Q: What does DFT-PBEsol give for InAl4N5 in R-3m, no. 166?
A: The mean electron mass is 0.48 m_e.